Simulation summary

orthorhombic SiO₂ (space group #40), P on the O site (PO) (site 3 of 3), 1 in every 24 substituted by DD-r2SCANH => calculated width of the largest electronic gap close to EF 5.902 eV, calculated HOMO-LUMO gap 5.902 eV, net μ_spin per cell 1 μ_B, highest spin moment of any atom 0.452 μ_B [lab value: undoped SiO2 (phase not stated): band gap = 9.0 eV (300 K)]